{"compound": "AgZnPdF6", "space_group": "C2/c, no. 15", "method": "r2SCAN", "ΔE to next VB (same spin) [eV]": 0.05}